crystal & space group & system & functional & remark & result \\
\hline
Fe$_8$Co$_7$Ni & P4/mmm & (001) plane strained biaxially by -0.5% & WC & - & DOS near E$_F$ (about ±0.4 eV) 0.818 states/eV per atom; electron spin polarization in an energy window around E$_F$ -59.14 %; largest atomic spin magnetic moment 2.833 μ_B \\
W$_2$CrO$_9$ & P4/mmm & in the W$_2$MoO$_9$ lattice & DFT-PBEsol & - & DOS near E$_F$ (about ±0.4 eV) 0.373 states/eV per atom; electron spin polarization in an energy window around E$_F$ -13.37 %; largest atomic spin magnetic moment 0.147 μ_B \\
Ta$_2$CrC$_2$ & R-3m & alternating spin-up and spin-down (11-20) planes & PW91 & - & DOS near E$_F$ (about ±0.4 eV) 0.579 states/eV per atom; largest atomic spin magnetic moment 1.394 μ_B \\
CdMn$_2$Te$_3$ & P3m1 & uniaxial [0001] strain of +1% & DFT-PBE & - & DOS near E$_F$ (about ±0.4 eV) 0.291 states/eV per atom; largest atomic spin magnetic moment 4.090 μ_B; elastic strain energy 0.354 meV/atom; longitudinal stress in uniaxial tension (+) or compression (−) 0.492 GPa \\
TaNbCN & P3m1 & - & TPSS & - & DOS near E$_F$ (about ±0.4 eV) 0.497 states/eV per atom \\
FePt$_3$Ni$_2$ & Pmmm & - & DFT-PBEsol & doubtful: the average over energy may be far from the value at the Fermi level itself, and can even change the other way & DOS near E$_F$ (about ±0.4 eV) 1.236 states/eV per atom; electron spin polarization in an energy window around E$_F$ -40.71 % \\
PbRuO4 & P-421m & -2% biaxial strain in the (100) plane & DFT-PBEsol & doubtful: the average over energy may be far from the value at the Fermi level itself, and can even change the other way & DOS near E$_F$ (about ±0.4 eV) 0.440 states/eV per atom \\
WReS3Se & P3m1 & - & PBE+D3(BJ) & - & DOS near E$_F$ (about ±0.4 eV) 0.408 states/eV per atom \\
ordered Ge$_{1.5}$Si$_{1.5}$C & Pmm2 & (001) plane strained biaxially by +3.6% & GFN1-xTB (tight binding) & - & DOS near E$_F$ (about ±0.4 eV) 0.106 states/eV per atom \\
Mo2Pt4NiSi5 & Pm & +2% uniaxial strain along [001] & DFT (LDA) & - & DOS near E$_F$ (about ±0.4 eV) 0.457 states/eV per atom \\
RuIr$_2$NbO$_8$ & Imm2 & shear strain of +4.5% between the [100] and [010] directions & RPBE & - & DOS near E$_F$ (about ±0.4 eV) 0.411 states/eV per atom \\
SnSTe & P3m1 & - & revPBE+D3 & - & DOS near E$_F$ (about ±0.4 eV) 0.316 states/eV per atom \\
Cu$_6$SeS$_5$ & P3m1 & pressure: 1.5 GPa & optB88-vdW & - & DOS near E$_F$ (about ±0.4 eV) 0.342 states/eV per atom \\
ordered MnGa$_{0.5}$Al$_{0.5}$ & Pmmm & NM calculation & DFT-r2SCAN & - & DOS near E$_F$ (about ±0.4 eV) 1.775 states/eV per atom \\
W3TaS5Se3 & P3m1 & - & DFT-r2SCAN & - & DOS near E$_F$ (about ±0.4 eV) 0.209 states/eV per atom \\
Ti7TaSiC3 & Cm & +3% shear strain between [001] and [010] & RPBE & - & DOS near E$_F$ (about ±0.4 eV) 0.708 states/eV per atom \\